First-principles data

aqueous species Hf(HPO4)(OH)4(H2O)²⁻, octahedral, singlet, ligand bound by 1 phosphoryl O, protonated at phosphoryl O; ligand, in any protonation state: phosphate / B3LYP-D4/C-PCM with no outer waters / bond length from Hf to the ligand's phosphoryl O 2.139 Å / shortest bond length from Hf to hydroxide 2.036 Å / longest bond length from Hf to hydroxide 2.125 Å / bond length from Hf to water 2.353 Å